Task: estimate the r2SCAN+SOC result for a 2D sheet of trigonal TiPtSe2Te2 (P3m1) (layer number N = 1) (remark: doubtful).
Answer: work function 5.05 eV